Computed values

CoPd2F9 (P321) | r2SCAN | ρ_calc: 4.61 g/cc | energy relative to competing phases: 60 meV per atom | cohesive energy E_c: 3.38 eV/atom | DOS at the Fermi level: 0.16 per eV per atom
Na2TeO3 (P21/c), gap: HSE06, wavelength: 589, thickness: 500 | an independent-particle absorption spectrum (r2SCAN, shifted to HSE06's gap) | computed energy of the absorption threshold above the fundamental gap: 0.07 eV | refractive index at 589 nm: 1.91 | double refraction for 589 nm light: 0.151
cubic ZnCu2Zr (Fm-3m) | r2SCAN | ρ_calc: 8.06 g/cc | energy relative to competing phases: -3 meV per atom | cohesive energy E_c: 3.99 eV/atom | DOS at the Fermi level: 0.31 per eV per atom
monoclinic PtSr2As2 (C2/m) | Ziman's formula (on r2SCAN's electron-phonon coupling, with PBEsol's spin-orbit correction) | temperature coefficient of the phonon-limited resistivity at 300 K (r2SCAN, with any spin-orbit correction): 0.344 % per K
orthorhombic CdCu2SiSe2S2 (Pmn21) | HSE06 | E_form: -0.58 eV/atom
Mg2TaN3 (Cmc21) | HSE06 with spin-orbit coupling, on the junction's k-mesh | computed energy gap E_g of the crystal forming the junction (spin-orbit interaction included): 4.13 eV
Ba6Y2Ga4O15 (P2/c) | HSE06 | average volume per atom: 16.2 Å3/atom
FeSi-type AlPt | r2SCAN | incompressibility: 204 GPa
triclinic SrZn(OH)4·H2O (P-1) | HSE06 | computed E_g^dir: 5.60 eV | computed E_g (with SOC): 5.59 eV
(1 1 2) tetragonal Cu2SrSb2 surface (P4/nmm) | r2SCAN+rVV10 | WF: 4.10 eV
rhombohedral Hf4N3 (R-3m) | Ziman's formula (on r2SCAN's electron-phonon coupling, with PBEsol's spin-orbit correction) | temperature coefficient of the phonon-limited resistivity at 300 K (r2SCAN, with any spin-orbit correction): 0.420 % per K
spinel Mn2MgO4 (I41/amd) | r2SCAN+U | total magnetic moment per atom: 0.00 μ_B/atom; vs experiment: Mn2MgO4 (phase not stated): saturation moment per atom = 0.029 μB (4.2 K, approximate)
Co20Al3B6 (Fm-3m) | PBEsol | average transport spin polarization P (phonon scattering only): 63 % | maximum current spin polarization in any direction (electron–phonon scattering only): 63 % | absolute value of the average spin polarisation of the phonon-limited current: 63 % | phonon contribution to the resistivity at T = 300 K along the best-conducting axis: 68.69 μΩ-cm
(01-18) rhombohedral NbHf3C2N2 surface (R-3m) | r2SCAN | E_surf: 1.72 J m-2
trigonal BaSi2 (P-3m1), (11-22) surface | r2SCAN | WF: 2.96 eV
rhombohedral ZrMgO3 (R-3), temperature: 300 | r2SCAN | highest principal lattice thermal conductivity (LTC) at 300 K from an r2SCAN phonon BTE calculation: 9.25 W m⁻¹ K⁻¹ | isotropic average of the lattice thermal conductivity tensor at 300 K without isotopic disorder (phonon Boltzmann equation, r2SCAN meta-GGA): 9.08 W m⁻¹ K⁻¹ | four-phonon contribution to the total scattering rate of heat-carrying phonons at 300 K (BTE, r2SCAN): 4.0 % | phonon mean-free-path at a normalised accumulated thermal conductivity of 0.5 at 300 K (Peierls–Boltzmann equation, r²SCAN): 61.0 nm | lattice contribution to the thermal conductivity along a at 300 K (Boltzmann transport, r2SCAN functional): 8.79 W m⁻¹ K⁻¹ | b-axis κ_l at T = 300 K obtained by solving the BTE with the r²SCAN functional: 8.79 W m⁻¹ K⁻¹
orthorhombic HfLi2O3 (Cmmm) | HSE06 | computed E_g^dir: 6.23 eV
orthorhombic AlCdON (Pmc21) | phonons at Γ and the response to a field (r2SCAN) | AMSET input static dielectric constant ε_0: 9.8 | effective phonon energy for polar optical scattering: 57 meV
TiRh3 (Pm-3m) | r2SCAN | root mean square Fermi velocity: 4.92 10⁵ m/s | plasma frequency along the a axis: 6.09 eV | ω_p (E ∥ b): 6.09 eV | plasma frequency along the c axis: 6.09 eV
(1 0 3) tetragonal BeMgSe2 surface (I-42d) | r2SCAN+rVV10 | E_surf: 0.78 J m-2
tetragonal Bi3Ba4KO (I4/mcm) | r2SCANh, of the electrons alone, at long wavelengths | refractive index anisotropy (Δn): 0.020 | refractive index (RI): 2.708
Y4Ge2N (I4/mmm) | symmetry alone (an inversion centre) | r2SCAN mean spin splitting at E_F: 0.000 meV
rhombohedral InZnAsTe (R3m) | r2SCAN+rVV10 | ρ_calc: 5.64 g/cc | energy relative to competing phases: 10 meV per atom | cohesive energy E_c: 2.91 eV/atom
Pb2IClF2 (P4/nmm) | r2SCAN+rVV10 | G: 17 GPa | modulus of elasticity: 45 GPa